Calculated properties

1. Hf5CN4 in C2/m, (100) surface, 18.5 Å film: HSE calculated band gap 0.0 eV
2. Sr2ZnTe2F2 in P-4m2, Br substituting for F (site 2 of 2), 1 in 8: HSE (remark: doubtful: it includes the strain energy of another functional's geometry) substitution energy 4.0 eV